La$_{2}$Pt$_{2}$InSnGe$_{2}$ (Amm2) by r2SCAN → density 9.46 g/cm³, energy above competing phases -10 meV/atom, cohesive energy 5.06 eV/atom, states at Fermi level 0.41 per eV per atom